Simulation summary

When C40 VSi2 (space group P6222) is calculated with DFT (PBE), the density of states N(E) averaged over approximately E$_{F}$ ± 0.2 eV is 0.582 states/eV per atom.
We ran DFT (PBEsol) on SnAs$_{2}$Se$_{4}$ (space group I$\bar{4}$m2) and found that its density of states N(E) averaged over approximately E$_{F}$ ± 0.2 eV is 0.263 states/eV per atom.
We ran DFT-LDA on Ti$_{2}$Ni (space group Fm$\bar{3}$m) and found that its density of states N(E) averaged over approximately E$_{F}$ ± 0.2 eV is 1.795 states/eV per atom and its Fermi velocity averaged over the Fermi surface is 2.019 10⁵ m/s.
When TiNbH4 (space group R-3m) is calculated with r2SCAN meta-GGA, the density of states N(E) averaged over approximately E$_{F}$ ± 0.2 eV is 0.363 states/eV per atom.
When NiPdSi$_{2}$ (space group Pmn2$_{1}$) is calculated with r2SCAN meta-GGA (remark: doubtful), the density of states N(E) averaged over approximately E$_{F}$ ± 0.2 eV is 0.227 states/eV per atom.
When SbBN2 (space group P-6m2) (on the lattice of AlBN2) is calculated with rVV10, the density of states N(E) averaged over approximately E$_{F}$ ± 0.2 eV is 0.319 states/eV per atom.
When GaCuBaP$_{2}$ (space group I$\bar{4}$m2) (strained +3.38% in shear between [100] and [001]) is calculated with DFT (PBE) (remark: doubtful), the density of states N(E) averaged over approximately E$_{F}$ ± 0.2 eV is 0.089 states/eV per atom.
When Li2InSb (space group P4/mmm) (+1.6% biaxial strain in the (001) plane) is calculated with revPBE, the density of states N(E) averaged over approximately E$_{F}$ ± 0.2 eV is 0.295 states/eV per atom.
We ran PW91 on SiC (space group P63/mmc) and found that its density of states N(E) averaged over approximately E$_{F}$ ± 0.2 eV is 0.127 states/eV per atom and its energy relative to the P63mc phase is 830.0 meV atom⁻¹.
When Ta$_{3}$Hf (space group Cmmm) is calculated with DFT (PBE), the density of states N(E) averaged over approximately E$_{F}$ ± 0.2 eV is 1.472 states/eV per atom.
We ran DFT-LDA on Pd$_{3}$CoGeSi$_{3}$ (space group Pm) and found that its density of states N(E) averaged over approximately E$_{F}$ ± 0.2 eV is 0.285 states/eV per atom.
When HfNbC2 (space group P-6m2) (on the lattice of TiNbC2) is calculated with AM05, the density of states N(E) averaged over approximately E$_{F}$ ± 0.2 eV is 0.631 states/eV per atom and the Fermi velocity averaged over the Fermi surface is 3.269 10⁵ m/s.
When SnPdCuAg (space group R3m) is calculated with r²SCAN+SOC, the density of states N(E) averaged over approximately E$_{F}$ ± 0.2 eV is 0.317 states/eV per atom.
We ran DFT-LDA on NiV$_{2}$ (space group Fm$\bar{3}$m) (pressurized to 12 GPa) and found that its density of states N(E) averaged over approximately E$_{F}$ ± 0.2 eV is 1.608 states/eV per atom and its Fermi velocity averaged over the Fermi surface is 2.756 10⁵ m/s.
We ran DFT (PBE) on CuAl (space group P$\bar{6}$m2) (uniaxially strained by +2% along [1$\bar{1}$00]) and found that its density of states N(E) averaged over approximately E$_{F}$ ± 0.2 eV is 0.244 states/eV per atom, its Fermi velocity averaged over the Fermi surface is 8.619 10⁵ m/s, its E$_{strained}$ − E$_{unstrained}$ is 1.371 meV atom⁻¹ and its σ$_{uniaxial}$ (tensile > 0) is 1.599 GPa.
We ran DFT (PBE) on ZnCu$_{2}$MgO$_{4}$ (space group Pmmm) and found that its density of states N(E) averaged over approximately E$_{F}$ ± 0.2 eV is 0.368 states/eV per atom.
When a freestanding sheet of WHfS$_{2}$Se$_{2}$ is calculated with r2SCAN meta-GGA, the density of states N(E) averaged over approximately E$_{F}$ ± 0.2 eV is 0.519 states/eV per atom.
We ran DFT (PBE) on AlCo$_{2}$CuO$_{4}$ (space group C2/m) (+1% isotropic strain within the (001) plane) and found that its density of states N(E) averaged over approximately E$_{F}$ ± 0.2 eV is 0.349 states/eV per atom, its E$_{strained}$ − E$_{unstrained}$ is 2.014 meV atom⁻¹ and its ⟨σ$_{∥}$⟩ (tension positive) is 3.319 GPa.
When AuZn2 (space group Fm-3m) (on the lattice of AuAl2) is calculated with DFT (PBE), the density of states N(E) averaged over approximately E$_{F}$ ± 0.2 eV is 0.367 states/eV per atom and the Fermi velocity averaged over the Fermi surface is 11.17 10⁵ m/s.
When NbSrO$_{3}$ (space group P4/mbm) is calculated with optB88-vdW, the density of states N(E) averaged over approximately E$_{F}$ ± 0.2 eV is 0.248 states/eV per atom.
When AuZr2 (space group I4/mmm) is calculated with r2SCAN meta-GGA, the density of states N(E) averaged over approximately E$_{F}$ ± 0.2 eV is 0.447 states/eV per atom and the Fermi velocity averaged over the Fermi surface is 4.499 10⁵ m/s.
When HfV3Si4 (space group Pmm2) is calculated with DFT (PBEsol), the density of states N(E) averaged over approximately E$_{F}$ ± 0.2 eV is 0.623 states/eV per atom.
When Si$_{3}$Ge$_{2}$Sn (space group P3m1) (uniaxially strained by +2% along [1$\bar{1}$00]) is calculated with DFT (PBE), the density of states N(E) averaged over approximately E$_{F}$ ± 0.2 eV is 0.063 states/eV per atom, the E$_{strained}$ − E$_{unstrained}$ is 2.995 meV atom⁻¹ and the σ$_{uniaxial}$ (tensile > 0) is 2.110 GPa.
We ran r²SCAN+rVV10 on Nb$_{2}$CAs MAX phase and found that its density of states N(E) averaged over approximately E$_{F}$ ± 0.2 eV is 0.328 states/eV per atom.
When Ni$_{6}$CoPt (space group R$\bar{3}$m) is calculated with DFT (PBE), the density of states N(E) averaged over approximately E$_{F}$ ± 0.2 eV is 1.478 states/eV per atom, the spin polarisation of the electronic states near the Fermi level is -61.49 % and the largest atomic spin magnetic moment is 1.928 μB.
When PtRu (space group R$\bar{3}$m) (+1% isotropic strain within the (0001) plane) is calculated with AM05, the density of states N(E) averaged over approximately E$_{F}$ ± 0.2 eV is 1.352 states/eV per atom, the Fermi velocity averaged over the Fermi surface is 4.554 10⁵ m/s, the E$_{strained}$ − E$_{unstrained}$ is 5.413 meV atom⁻¹ and the ⟨σ$_{∥}$⟩ (tension positive) is 6.300 GPa.
We ran DFT (PBE) on half-Heusler CrNiSb and found that its density of states N(E) averaged over approximately E$_{F}$ ± 0.2 eV is 0.638 states/eV per atom, its Fermi velocity averaged over the Fermi surface is 3.468 10⁵ m/s, its spin polarisation of the electronic states near the Fermi level is 90.96 % and its largest atomic spin magnetic moment is 2.938 μB.
We ran AM05 on Cu$_{2}$I$_{3}$ (space group R$\bar{3}$c) (pressurized to 8 GPa) and found that its density of states N(E) averaged over approximately E$_{F}$ ± 0.2 eV is 0.871 states/eV per atom.
We ran DFT (PBE) on In2NiAg (space group F-43m) and found that its density of states N(E) averaged over approximately E$_{F}$ ± 0.2 eV is 0.387 states/eV per atom and its Fermi velocity averaged over the Fermi surface is 6.926 10⁵ m/s.
When BiP$_{3}$Se$_{2}$Te$_{4}$ (space group Imm2) is calculated with TPSS, the density of states N(E) averaged over approximately E$_{F}$ ± 0.2 eV is 0.486 states/eV per atom.
When AlCuGd (space group P6$_{3}$/mmc) is calculated with DFT (PBE), the density of states N(E) averaged over approximately E$_{F}$ ± 0.2 eV is 0.889 states/eV per atom, the spin polarisation of the electronic states near the Fermi level is 5.63 % and the largest atomic spin magnetic moment is 6.861 μB.
We ran SCAN on Pd$_{2}$Pt$_{2}$GeSi$_{3}$ (space group Pm) (pressurized to 15 GPa) and found that its density of states N(E) averaged over approximately E$_{F}$ ± 0.2 eV is 0.221 states/eV per atom.